{"formula": "substitutional As on Si site 1 of plane 2, with 4 Si nearest neighbors, in sample 17 of an amorphous Ti0.50Si0.50 contact to Si", "xc": "a tunnelling model on HSE06 + SOC", "log₁₀ of contact resistivity ρc in Ω-cm²": -9.16}
{"formula": "S-for-Ge substitution at site 3 in plane 3 of the a-Ti0.62(Si,Ge)0.38-on-Si0.5Ge0.5 contact (coordination 1 Ti + 1 Ge + 2 Si, sample 3)", "xc": "a tunnelling model on HSE06 + SOC", "log₁₀ of contact resistivity ρc in Ω-cm²": -9.27}
{"formula": "substitutional Se on Si site 3 (2 Ge and 2 Si neighbours) in plane 2 of the a-Ti0.50(Si,Ge)0.50/Si0.5Ge0.5 contact (wide sample 6)", "xc": "a tunnelling model on r2SCAN (VASP, relaxed)", "log₁₀ of contact resistivity ρc in Ω-cm²": -9.17}
{"formula": "Ga for Si in plane 4 (site 1, with 2 Ge and 2 Si as neighbours) at a contact of amorphous Ti0.33(Si,Ge)0.67 on Si0.5Ge0.5, sample 3", "xc": "a tunnelling model on r2SCAN (VASP, unrelaxed)", "log₁₀ of contact resistivity ρc in Ω-cm²": -9.42}